At the r²SCAN with HSE06 band edges level, the Ti_i defect in InAl7N8 [Cm] (ordered alloy, Δμ_Ti = -3.77 eV relative to the elemental phase) (remark: a lower state may be missing; not checked against measurements) shows a defect formation energy at the valence band maximum (q = +2) of 2.78 eV and a defect formation energy at the valence band maximum (q = +1) of 6.50 eV.